Calculations on tetragonal NaHTe in P4/nmm with BEEF-vdW (remark: doubtful: it relaxed to a cell whose proportions differ from the given one's by over 8%) yield a bulk modulus of 5 GPa. With GGA-PBEsol, we obtain for HfZr2N3 in P21/m a bulk modulus of 273 GPa.